Simulation summary

When the N-Y pair (N_O–Y_La) in hexagonal La2O3 (P-3m1) (charge 0, spin 1/2, on the O site with 6 La at a mean 2.73 Å, about Cs symmetry, nucleus: La with 6 O at 2.36 to 2.76 Å and 1 N at 2.77 Å, 2.77 Å from the atom with the most spin, mean of 2 alike) is calculated with r2SCAN on HSE06 geometries, the atomic spin population (Voronoi partitioning) is 0.009 electrons.
We ran ωB97M-V//ωB97X-D3(BJ) on the gas-phase dissociation IrCp(vtms)⁻ (rearranged) → IrCp⁻ + SiMe3(vinyl) (vtms: vinyltrimethylsilane) (remark: not checked against measurements) and found that its D(0 K) is 3.20 eV.
We ran r2SCAN+rVV10 on the etch step (*Ge)(*Si)(*SiF)GeF + H(g) → (*Ge)(*SiF)GeHF + *Si• (H• breaking the Ge-Si back bond, from the Ge side) on (100) surface of Si0.5Ge0.5 in the 2×1 reconstruction with one F at each end of every dimer (at a site with one Ge that starts bonded to F at 1.75, Si at 2.40, Si at 2.47 and Ge at 2.44 Å, whose 2.40 Å bond breaks, 1.22 nm² cell) (remark: one random arrangement of the alloy) and found that its zero-point energy difference, product minus isolated reactants is 0.19 eV.
We ran rev-vdW-DF2 on COOH adsorbed on the Rh(111) surface with 1.9 preadsorbed acetylacetonate ligands per nm² (1.57 nm² cell, acac: acetylacetonate) and found that its q_ads (Bader) is -0.25 e, its ΔΦ_ads is 0.13 eV and its highest harmonic vibrational frequency of the adsorbate is 2875 cm^-1.
We ran r2SCAN ΔSCF on r2SCAN+rVV10 geometries on a Cl atom (bonded to 3 Co of the surface) of the adsorbed product of the step SiCl4 → SiCl3* + Cl* on clean Co(0001) surface (1.19 nm⁻² coverage) (remark: its lab check passed, but had no case like this; the product may have lower forms) and found that its Cl 2p3/2 core-level binding energy (CLBE, Fermi-level reference, aligned to one measured peak) is 198.60 eV.
When the aqueous-phase ligand substitution step [MoO4]²⁻ + H3PO4 ⇄ [MoO3(HPO4)]²⁻ + H2O (ligand, in any protonation state: phosphate) is calculated with ωB97M-V/SMD//B3LYP-D4 with 12 explicit outer waters plus a DLPNO-CCSD(T) correction found without them (remark: not checked against measurements, and ωB97M-V/SMD's mean absolute error on binding constants is 2.5 log units), the log K value for the reaction at 25 °C is 4.5.
When SiH2Cl2 adsorbed on Si-terminated CoSi2(111) precovered with 1.3 iPr-amd per nm² (1.49 nm² cell, iPr-amd: N,N'-diisopropylacetamidinate) is calculated with rev-vdW-DF2, the max. Cl-Si bond length (adsorbate) is 2.06 angstrom and the Si-H bond length of the adsorbed species is 1.48 angstrom.
We ran TASK on r2SCAN+rVV10 geometries on Sb-substituted 2H-MoS2 (P63/mmc, 1% of S replaced, N_Sb = 3.7×10²⁰ cm⁻³) (layered bulk, neutral dopants in a periodic supercell, undoped r2SCAN+rVV10 lattice parameters, without SOC) (remark: not checked against measurements) and found that its band velocity renormalization v/v_undoped at the Fermi surface (corrected for Brillouin-zone folding) is 0.93, its retained spectral weight (unfolded band, Fermi surface) is 89 %, its site-projected band weight on Sb (Fermi surface) is 3.0 % and its fraction of the band on the replaced host atom prior to doping, at the Fermi surface is 0.3 %.
We ran HISS on a C vacancy near the SiO2/4H-SiC(1-100) interface (4H-SiC side of interface 2, depth 2.1 Å, site with 4 Si neighbors) (remark: one site in one model; shallow levels aren't counted; the defect moves or rebonds away from this site) and found that its stable charge state at the VBM of 4H-SiC is 2 e and its stable charge state at the CBM of 4H-SiC is -2 e.
We ran transition-state theory on r2SCAN+rVV10 on the etch step (*Ge)2GeBr2 + HCl(g) → (*Ge)GeBr2Cl + *GeH (HCl breaking the Ge-Ge back bond; once the site has reacted with 1 Br2) on bromine-passivated Ge(100)-2×1 surface with one bromine atom on each dimer atom (1.28 nm² supercell) (remark: this method missed its lab check on barriers; includes the strain of a crowded layer; one ligand starts as a bridge to another atom; other bonds change too) and found that its log10(r/s⁻¹) for barrier crossing per vacant site from the gas at 1 Torr and 25 °C is -13.3, its log10(r/s⁻¹) for barrier crossing per vacant site from the gas at 1 Torr and 250 °C is -6.3 and its log10(r/s⁻¹) for barrier crossing per vacant site from the gas at 1 Torr and 600 °C is -2.4.
When an ordered monolayer of the carboxylic acid C12H24O3 (R-COOH → RCOO* + ½ H2, R = 11-hydroxyundecyl) on bare Pt(111) surface (3.75 molecules/nm², 1 per cell) is calculated with optB88-vdW on rev-vdW-DF2 geometries (remark: not checked against measurements), the monolayer formation energy per molecule from the uncoated substrate and the vapor (negative values favorable) is -1.58 eV.
We ran RPBE on rescaled r2SCAN geometries on an additional O atom in a-Ru50Zr50 (single periodic cell, highest barrier point of the easiest cell-spanning diffusion path, surrounded by Zr at 2.04 Å, Zr at 2.04 Å, Ru at 2.06 Å, static energies without ZPE) (remark: not checked against measurements; for H in metallic glasses such barriers are mostly above the measured ones; a learned potential made the glass) and found that its E_a per atom for permeation from triplet O2(g) is -2.22 eV.